PBEsol ΔSCF on r2SCAN+rVV10 geometries gives a C atom (bonded to H, O and 2 C) of intact adsorbed iPrOH on fluorinated (-111) face of monoclinic-phase HfO2 carrying 18.3 fluorine atoms per square nanometer (0.76 nm⁻² coverage) (remark: its lab check passed, but had no case like this; the surface is metastable, as it has a lower form; a bond of the surface opens) a C 1s core-electron binding energy (CEBE) from the adsorbate-free substrate's vacuum level on a scale anchored to one measured line of 292.82 eV.
r2SCAN gives Cu substituting for Si at the Σ11 (113)[1-10] symmetric tilt grain boundary in fluorite CoSi2 (substituting for Si 1.5 Å from the boundary plane, one solute atom per 0.94 nm²) (remark: not checked against measurements) a segregation energy from substitutional solution in the CoSi2 bulk (negative when the solute is bound) of -1.16 eV.